DFT results

| crystal | space group | case | method | remark | result |
|---|---|---|---|---|---|
| chalcopyrite InGaP2 | I-42d | P on Ga's site | r2SCAN with HSE06 band edges | - | emission linewidth at 300 K for hole capture by the +1 charge state 0.31 eV |
| double perovskite calcium magnesium tungstate | - | Mg vacancy | r2SCAN with HSE06 band edges | further charges may be stable | (1-/2-) charge transition level above the VBM 1.48 eV; (1-/2-) charge transition level below the CBM 3.37 eV |
| Sr2IrC | Immm | - | r2SCAN+rVV10 | - | formation energy from the elements -0.22 eV per atom |
| baddeleyite-type hafnia | - | substitutional Lu on the Hf site paired with substitutional Zr on the Hf site | hybrid DFT (HSE06) | - | binding energy Eb (positive means attraction) for Lu(Hf)^1+ + Zr(Hf)^0 → (Lu(Hf)-Zr(Hf))^1+ 0.02 eV; binding energy Eb (positive means attraction) for Lu(Hf)^0 + Zr(Hf)^0 → (Lu(Hf)-Zr(Hf))^0 0.00 eV; binding energy Eb (positive means attraction) for Lu(Hf)^1- + Zr(Hf)^0 → (Lu(Hf)-Zr(Hf))^1- 0.02 eV |
| LuAgSn | P-62m | (0001) surface, ending in Lu3Sn over Ag3Sn2 | DFT (r2SCAN) | - | vacuum work function 3.92 eV |
| Nb2P4O15 | P21, no. 4 | substitutional N on the O site, site at 0.48 0.77 0.72, multiplicity 2, Wyckoff letter a | hybrid DFT (HSE06) | - | (3+/2+) charge transition level above the VBM 0.24 eV; (3+/2+) charge transition level below the CBM 5.10 eV; (2+/1+) charge transition level above the VBM 1.47 eV; (2+/1+) charge transition level below the CBM 3.87 eV; (1+/1-) charge transition level above the VBM 2.71 eV; (1+/1-) charge transition level below the CBM 2.63 eV |
| Ta6O13(TeO3)2 | P63/m, no. 176 | Te antisite on the Ta site | r2SCAN+rVV10 with HSE06 band edges | - | ZPL energy for hole capture by the -1 charge state 2.26 eV; Franck–Condon shift for hole capture at charge -1 0.94 eV; average phonon energy ⟨ħω⟩ for hole trapping at a defect of charge -1 65 meV; Huang–Rhys factor (lower bound) for hole capture in the -1 charge state 14.4; classical nonradiative hole-trapping barrier (defect charge -1 before capture) 0.46 eV; PL peak position for radiative hole capture by the -1 charge state 1.32 eV |
| arsenic pentasulfide | Fdd2, no. 43 | (100) slab, top layer S (out of AsS), then As (out of AsS) and S, from the bulk band edges | r2SCAN+rVV10 | - | conduction band minimum below the vacuum level 3.79 eV |
| β-silicon nitride | - | substitutional Ti on the Si site paired with the H interstitial | hybrid DFT (HSE06) | - | (1+/0) charge transition level above the VBM 2.76 eV; (1+/0) charge transition level below the CBM 3.01 eV; (0/1-) charge transition level above the VBM 3.00 eV; (0/1-) charge transition level below the CBM 2.78 eV; (1-/2-) charge transition level above the VBM 4.59 eV; (1-/2-) charge transition level below the CBM 1.19 eV |
| potassium oxopentachlororhenate(V) | Pnma, no. 62 | (100) slab, top layer a half-occupied layer of Cl, then Cl | r2SCAN+rVV10 | - | ESS − EV (filled surface states) 0.13 eV; direction-averaged surface stress (tensile positive) 0.0 N/m |
| aluminum nitride | - | substitutional O on the N site paired with substitutional Y on the Al site | DFT (r2SCAN) | - | binding energy Eb (positive means attraction) for O(N)^1+ + Y(Al)^0 → (O(N)-Y(Al))^1+ 0.57 eV; binding energy Eb (positive means attraction) for O(N)^1- + Y(Al)^0 → (O(N)-Y(Al))^1- 0.82 eV |
| indium phosphide | - | substitutional Zr on the In site | r2SCAN+rVV10 with HSE06 band edges | further charges may be stable | (1+/0) charge transition level below the CBM 0.05 eV |
| Ba4B2ON4 | Cmce, no. 64 | N antisite on the O site | DD-RSH-CAM | - | (1+/0) charge transition level above the VBM 1.38 eV; (1+/0) charge transition level below the CBM 3.52 eV; (0/1-) charge transition level above the VBM 2.60 eV; (0/1-) charge transition level below the CBM 2.30 eV |
| SrRhPt intermetallic | Imma, no. 74 | (001) slab, top layer a half-occupied layer of Rh, then Sr | DFT (r2SCAN) | - | direction-averaged surface stress (tensile positive) 1.9 N/m |
| titanite-type CaAlTaO5 | - | Al vacancy, growth conditions giving the lowest defect formation energy | r2SCAN with HSE06 band edges | - | E_form at the VBM (q = +3) 0.18 eV; E_form at the VBM (q = +2) 1.54 eV; E_form at the VBM (q = +1) 3.21 eV; E_form at the VBM (q = -2) 8.66 eV; E_form at the VBM (q = -3) 10.63 eV |
| V2P4S13 | P-1 | (10-1) surface, ending in 7 S over 2 S, from the bulk band edges | hybrid DFT (HSE06) | - | conduction band minimum below the vacuum level 4.31 eV |